Calculated properties

Crystal; Symmetry; Case; Theory; Remark; Fermi contact term for ⁶⁹Ga [MHz]; b(⁶⁹Ga) (axial hf term, A∥ = a + 2b) [MHz]
wurtzite GaN; P6_3mc, #186; In_Ga–F_i complex, charge 0, spin 1/2, about C1 symmetry, nucleus: Ga with 4 N at 1.91 to 1.94 Å, 1.91 Å from the atom with the most spin; DD-PBE0 on HSE06 geometries; "this charge is never the stable one; the isotropic part lacks core polarization"; -93.3; 4.22
beta-Ga2O3; C2/m, #12; Fe_Ga–Zn_Ga complex, charge +1, spin 3/2, on the Ga site with 4 O at a mean 1.84 Å and the Ga site with 6 O at a mean 2.00 Å, about C1 symmetry, nucleus: Ga with 6 O at 1.91 to 2.16 Å, 3.09 Å from the atom with the most spin; r2SCAN on HSE06 geometries; "the ground state is unsure; the isotropic part lacks core polarization; in a test radical the isotropic part was over 25% off the all-electron value"; 8.20; 1.68
zinc-blende GaAs; F-43m, #216; Ta_i defect, charge +2, spin 3/2, about Td symmetry, nucleus: Ga with 4 As at 2.44 to 2.47 Å, 6.22 Å from the atom with the most spin, mean of 12 alike; r2SCAN on HSE06 geometries; "the isotropic part lacks core polarization; in a test radical the isotropic part was over 25% off the all-electron value"; 3.08; 0.15